First-principles data

When a V_Zr⁰ center (site 2 of 2) in HfZr₃O₈ (Pmm2, no. 25) (24-atom cell, from the pure elements) is calculated with DFT (PBE), the energy of formation is 15.87 eV.

We ran DFT (PBE) on the Fe₂PtCo(1 1 0) surface (Pmmm, no. 47) (8.5 Å film) and found that its magnetization M is 1.96 Bohr magnetons per atom.

We ran DFT (PBEsol) on the Mn₂SeTe(112̄0) surface (R3m, no. 160) (4.2 Å film) (remark: not the ground state) and found that its electron affinity (EA) is 4.33 eV.

When the δ-WN(112̄0) surface (8.5 Å film) is calculated with DFT (PBE), the surface energy is 1.70 J m⁻².

We ran MACE-MPA-0 (machine-learned potential) on MoGeSi (Cmcm, no. 63) and found that its ΔH_f is -0.30 eV atom⁻¹.

When a (001) thin film of Rb₂CaH₄ (about 15 Å thick) is calculated with hybrid DFT (HSE06), the valence band maximum below the vacuum level is 4.76 eV.

When the CoNiCu(1 1 0) surface (I4mm, no. 107) (3.5 Å film) is calculated with DFT (PBE), the electron work function is 4.79 eV.

We ran DFT (PBE) on a Ga_Sn center (site 2 of 2) in Ag₅InSn₂ (Pmm2, no. 25) (12.5% Ga) and found that its D(E) averaged from about 0.4 eV below to about 0.4 eV above E_F is 0.301 states/eV per atom.

When an Oᵢ⁰ center in diamond cubic Si (54-atom cell, from the pure elements) is calculated with DFT (PBE), the energy of formation is -2.37 eV.

When CoNi₂Si₆ (C2/m, no. 12) is calculated with DFT (PBEsol), the D(E) averaged from about 0.4 eV below to about 0.4 eV above E_F is 0.186 states/eV per atom.

When an Al_P⁰ center (next to 1 Ga and 3 In) in In₄GaAlP₆ (Pm, no. 6) (24-atom cell, from the pure elements) is calculated with DFT (PBE) (remark: doubtful), the energy of formation is 2.35 eV.

We ran DFT (r2SCAN) on Ga substituting for Si in beta-Y2Si2O7 (C2/m) (25% Ga) and found that its computed max. energy gap near E_F is 4.952 eV and its computed energy separation between the highest filled and lowest empty states is 0.054 eV.